Simulation summary

rev-vdW-DF2 run on the reaction AlBrI* → AlBr* + I* on Al-terminated Al3Ta(110) finished: transition-state Al–I bond length for the bond being broken = 5.01 Å, rigid-slab imaginary frequency at the first-order saddle point, given as a positive number = 18 cm-1, Bader charge on the adsorbate in the transition state (net) = -0.65 e, ΔZPE‡ (forward) = -0.01 eV
rev-vdW-DF2 run on splitting of chemisorbed AlBrI into adsorbed AlBr and an iodine adatom on Al-terminated Al₃Ti(110) finished: transition-state Al–I bond length for the bond being broken = 3.33 Å, rigid-slab imaginary frequency at the first-order saddle point, given as a positive number = 25 cm-1, Bader charge on the adsorbate in the transition state (net) = -0.83 e, ΔZPE‡ (forward) = -0.01 eV
rev-vdW-DF2 run on AlI₄(ads) → AlI₃(ads) + I(ads) on Al₃Sc(111) with mixed Al/Sc termination (remark: further bonds break past the saddle) finished: transition-state Al–I bond length for the bond being broken = 2.77 Å, rigid-slab imaginary frequency at the first-order saddle point, given as a positive number = 49 cm-1, Bader charge on the adsorbate in the transition state (net) = -0.90 e, ΔZPE‡ (forward) = -0.01 eV
rev-vdW-DF2 run on the reaction AlClI* → AlCl* + I* on Al/Rh-terminated RhAl(110) (remark: DFT didn't follow the whole path) finished: transition-state Al–I bond length for the bond being broken = 2.73 Å, rigid-slab imaginary frequency at the first-order saddle point, given as a positive number = 24 cm-1, Bader charge on the adsorbate in the transition state (net) = 0.58 e, ΔZPE‡ (forward) = 0.00 eV
rev-vdW-DF2 run on reaction Al(EtCp)I* → Al(EtCp)* + I* on Al/Co-terminated CoAl(110) (remark: an earlier saddle may be higher) finished: transition-state Al–I bond length for the bond being broken = 4.21 Å, rigid-slab imaginary frequency at the first-order saddle point, given as a positive number = 25 cm-1, ΔZPE‡ (forward) = -0.02 eV
rev-vdW-DF2 run on the reaction Al(hfac)I* → Al(hfac)* + I* on Al-terminated θ-CuAl2(001), hfac: hexafluoroacetylacetonate finished: transition-state Al–I bond length for the bond being broken = 3.01 Å, rigid-slab imaginary frequency at the first-order saddle point, given as a positive number = 40 cm-1, Bader charge on the adsorbate in the transition state (net) = -2.29 e, ΔZPE‡ (forward) = 0.01 eV
rev-vdW-DF2 run on reaction Al(EtCp)I2* → Al(EtCp)I* + I* on Al/Ir-terminated IrAl(110) (remark: the barrier may be too low, as DFT didn't follow the whole path; the barrier may be far too high, as the path may not begin at the reactant's lowest pose) finished: transition-state Al–I bond length for the bond being broken = 3.52 Å, rigid-slab imaginary frequency at the first-order saddle point, given as a positive number = 34 cm-1, Bader charge on the adsorbate in the transition state (net) = 0.39 e, ΔZPE‡ (forward) = -0.05 eV
rev-vdW-DF2 run on dissociation of adsorbed Al(CH₃)I₂ into adsorbed Al(CH₃)I and I on Cu(111) finished: transition-state Al–I bond length for the bond being broken = 3.85 Å, rigid-slab imaginary frequency at the first-order saddle point, given as a positive number = 43 cm-1, Bader charge on the adsorbate in the transition state (net) = 0.29 e, ΔZPE‡ (forward) = -0.01 eV